Simulation summary

[HSE06] F on O's site in amorphous Ga-Zn oxide (Ga:Zn = 1:1), at an O site originally bonded to Ga at 1.85 Å, Ga at 1.86 Å, Ga at 1.87 Å (remark: a learned potential made the glass; not checked against measurements; one site in one model; the ion has left its site, so it's more like an interstitial near a neutral vacancy; includes a lasting rearrangement of the glass): trap depth Ec − Et (+1/−1) = -0.21 eV
[HSE06] F-doped amorphous Ga-Zn-O (one F_O, Ga:Zn = 2:1), mean over 6 sites with 3 Ga around the replaced O (remark: a learned potential made the glass; not checked against measurements): trap depth Ec − Et (+1/−1) = -0.08 eV
[DD-RSH-CAM] tetragonal PbTiO3 in P4mm, interstitial H (remark: a lower state may be missing; this method missed its lab check): trap depth Ec − Et (0/−1) = 0.21 eV
[HSE06] O_i in a melt-quenched a-InGaZnO4 model, dT/dt = -3 K/ps during the quench, at a site where it rests at charge 0 as a peroxide ion, with O bonded to Zn at 2.08 Å, Ga at 2.20 Å, Zn at 2.21 Å, and O bonded to Ga at 1.93 Å, In at 2.20 Å (remark: a learned potential made the glass; not checked against measurements, and a related check on crystals missed; the RPA puts such levels lower in energy; one site in one model; includes a lasting rearrangement of the glass): trap depth Ec − Et (0/−2) = 1.06 eV
[DD-PBE0] self-trapped holes (a peroxide at charge +2) in amorphous In-Zn oxide (In:Zn = 5:1), mean over sites at the top of the valence band (remark: a learned potential made the glass; not checked against measurements, and a related check on crystals missed): trap depth Ec − Et (+2/0) = 1.20 eV, trap level Et − Ev (+2/0) = 1.34 eV
[HSE06] single H substituting for one O in amorphous Ga–Zn oxide of composition Ga:Zn = 5:1, mean over sites (remark: a learned potential made the glass; not checked against measurements; the RPA puts such levels lower in energy; at some sites another trap is over 1 eV lower): trap depth Ec − Et (+1/−1) = -0.07 eV, position of the +1/-1 charge-state transition below the conduction band bottom, once each charge state has taken any downhill hop = -0.16 eV
[r²SCAN with HSE06 band edges] ferroelectric LiNbO3 in R3c, interstitial W (remark: a lower state may be missing; spin-orbit coupling matters here, and is left out; less sure for a partly filled d or f shell; the host's gap is unsure; the guest may have taken a host atom's site): trap depth Ec − Et (+2/0) = 1.11 eV
[HSE06] amorphous indium gallium zinc oxide (In:Ga:Zn = 4:1:1 in atomic ratio) with interstitial oxygen, at a site where it rests at charge 0 as a peroxide ion, with O bonded to Zn at 2.08 Å, In at 2.16 Å, and O bonded to In at 2.18 Å, In at 2.31 Å, Zn at 2.36 Å (remark: a learned potential made the glass; not checked against measurements, and a related check on crystals missed; the RPA puts such levels lower in energy; one site in one model): trap depth Ec − Et (0/−2) = 0.56 eV
[HSE06] α-SnO in P4/nmm, interstitial tungsten (W_i) (remark: an unsure finite-size correction; a lower state may be missing; spin-orbit coupling matters here, and is left out; less sure for a partly filled d or f shell; this method missed its lab check): trap depth Ec − Et (+1/0) = 0.03 eV
[HISS] interstitial H in amorphous SnO2, 156-atom sample no. 5 (remark: a learned potential made the glass; not checked against measurements): E_CBM − ε(+1/-1) for the lowest-energy site at each q (hydride only at q = -1) = -1.01 eV, E_CBM − ε(+1/-1), each charge state in its own ground-state site = -0.34 eV